1. BaSrCaPbSe4 [P2/m]: DFT-PBEsol volume 29.8 Å³/atom
2. PtRhGe₂ [No. 31]: mBEEF density of states within about 0.2 eV of the Fermi level 0.163 states/eV per atom